Computed values

(111) face of bare gold, ordered monolayer of the phosphonic acid C12H24F3O3P (R-PO(OH)2 → RPO3H* + ½ H2, R = 12,12,12-trifluorododecyl), Γ = 3.92 molecules nm⁻², 2/cell by optB88-vdW on rev-vdW-DF2 geometries (remark: not checked against measurements; noisy by about 0.05 eV; without the herringbone reconstruction) => work function of the uncoated surface 5.51 eV
indium-doped ZrO2 in the polar Pca2_1 phase, In on 6.25% of cation sites with compensating V_O on 1.56% of O sites, (111) epitaxial film, biaxial strain of 0%, alloy modelled by one Zr30In2O63 SQS, spatially uniform switching by oxygen transit through the metal planes, via Pbcm by DFT (PBEsol) (remark: the same calculation in r2SCAN+rVV10 missed its lab check; real films switch at far lower fields) => intrinsic coercive field from the path's steepest slope (forward) 16.6 MV/cm, intrinsic coercive field from the path's steepest slope (backward) 15.4 MV/cm
gaseous TiCl2(OtBu), name: (tert-butoxo)dichlorotitanium by binary-encounter-Bethe (BEB) theory on G0W0 levels//ωB97X-D3(BJ) (remark: not checked against measurements) => electron-impact ionization rate coefficient (Maxwellian electrons, kT = 2 eV) 4.2e-16 m³/s, electron-impact ionization rate coefficient (Maxwellian electrons, kT = 3 eV) 4e-15 m³/s, electron-impact ionization rate coefficient (Maxwellian electrons, kT = 5 eV) 2.9e-14 m³/s, electron-impact ionization rate coefficient (Maxwellian electrons, kT = 10 eV) 1.6e-13 m³/s
bare monoclinic-phase ZrO2 (-111) substrate, Cl atom (bonded to Si; Cl-Si 2.21 Å) of intact adsorbed Si2Cl6, adsorption density 0.75 nm⁻² by HSE06 ΔSCF on r2SCAN+rVV10 geometries (remark: its lab check passed, but had no case like this; at best metastable, as a reacted form is lower) => core-level Cl 2p3/2 binding energy (from the vacuum level of the adsorbate-free surface, calibrated to one measured line) 203.25 eV
amorphous InGaZnO_x (In/Ga/Zn molar ratio 5/1/6), Zn atom (neighbours O at 1.90, 1.98 and 2.00 Å; nearest metal Zn at 2.80 Å; 1.89 Å from the defect) with the most spin in its sphere at an O vacancy with one H 2.7 Å away (charge 0; as H on metal; the missing O was bonded to 1 In and 3 Zn; the metals nearest to the vacant site are Zn at 1.9 Å, Zn at 2.0 Å, In at 2.2 Å, Zn at 2.2 Å and Zn at 3.1 Å) by HSE06 on r2SCAN geometries (remark: a learned potential made the glass; it may ionize in a larger cell; this form is never the stable one in HSE06) => net s spin on the atom (in its PAW sphere) 0.062 electrons, net p spin on the atom (in its PAW sphere) 0.046 electrons, net d spin on the atom (in its PAW sphere) 0.007 electrons
gas-phase dissociation CrO2(OH)(OtBu) → CrO2(OH) + OtBu by ωB97M-V//ωB97X-D3(BJ) (remark: not checked against measurements; the double hybrid and the other functionals disagree) => bond dissociation energy at 0 K 2.91 eV
bare Cu(110), ordered monolayer of the phosphonic acid C6H7O3P (R-PO(OH)2 → RPO3H* + ½ H2, R = phenyl), 3.19 molecules per nm², 2 per cell by r2SCAN+rVV10 on rev-vdW-DF2 geometries (remark: this kind of calculation missed its lab check; such changes were mostly too negative; a thicker slab binds a little more weakly) => change in work function on coating -1.19 eV
monoclinic gallium(III) oxide, point defect As_Ga, on Ga bonded to 4 O at 1.84 Å on average, magnetization 0 μB per cell at charge +2 and 1 μB per cell at charge +1 by DD-r2SCAN (remark: one charge is never the lowest (negative U); from an extrapolated curve; such barriers missed their lab check, and real ones can be far lower) => classical capture barrier from the configuration-coordinate curves (electron capture at charge +2) 0.14 eV, Marcus capture barrier (electron capture at charge +2) 0.13 eV
the gas-phase protolysis Sn(NH2)Cl + NH3 → Sn(NH2)2 + HCl by collision-limit rate theory on r2SCAN-D4//ωB97X-D3(BJ) (remark: the same calculation in ωB97M-V missed its lab check on rates; no saddle was found, and the real rate may be far lower) => log10 of an upper bound on the rate constant in cm³ molecule⁻¹ s⁻¹ (100 °C, high-pressure limit) -24.2, log10 of an upper bound on the rate constant in cm³ molecule⁻¹ s⁻¹ (200 °C, high-pressure limit) -21.0, log10 of an upper bound on the rate constant in cm³ molecule⁻¹ s⁻¹ (300 °C, high-pressure limit) -19.0, log10 of an upper bound on the rate constant in cm³ molecule⁻¹ s⁻¹ (400 °C, high-pressure limit) -17.5
amorphous In2O3, In atom (with a share of the trapped electrons; neighbours O at 2.15, 2.24, 2.24 and 2.34 Å; nearest metal In at 3.10 Å; 3.28 Å from the defect) at interstitial H (charge -1; as a hydroxyl; nearest metals In at 2.5 Å, In at 2.6 Å, In at 2.6 Å, In at 2.7 Å and In at 3.0 Å) by LAK on r2SCAN geometries (remark: such values missed their lab check, which had only other elements; a learned potential made the glass; it may ionize in a larger cell; metals trap two of the electrons, and in HSE06 such forms are almost never as stable as charge +1; includes a lasting rearrangement of the glass) => quadrupole coupling C_Q of ¹¹⁵In -230 MHz, field-gradient asymmetry η 0.32
the reaction TaCl* → Ta* + Cl* on Si-terminated TaSi2(10-12) precovered with 5.2 Cl per nm², 1.53 nm² cell by harmonic transition-state theory on RPBE//rev-vdW-DF2 (remark: the layer rearranges into a higher form than its reference, and a lower one may exist; the barrier may be too high, as the path starts above the reactants' lowest state; the saddle has no imaginary mode on a rigid slab; the surface itself rearranges; the barrier may be too low, as DFT didn't follow the whole path) => log10 of the forward rate constant in s⁻¹ (200 °C) -29.4, log10 of the forward rate constant in s⁻¹ (300 °C) -22.1, log10 of the forward rate constant in s⁻¹ (400 °C) -17.0
ZB gallium arsenide, O_As-N_As pair, charge 0, spin 1/2, about Cs symmetry, nucleus: As with 4 Ga at 2.45 to 2.46 Å, 6.28 Å from the atom with the most spin, mean of 2 alike by HSE06 hybrid DFT (remark: this charge is never the stable one; the isotropic part lacks core polarization; in a test radical the isotropic part was over 25% off the all-electron value) => principal ⁷⁵As hyperfine value (smallest in size) 31.9 MHz, principal ⁷⁵As hyperfine value (middle in size) 32.8 MHz, principal ⁷⁵As hyperfine value (largest in size) 47.6 MHz